We ran r2SCAN meta-GGA on the (001) surface of PbTe2 (Pa-3) (11.4 Å film) and found that its conduction band minimum below the vacuum level is 3.77 eV.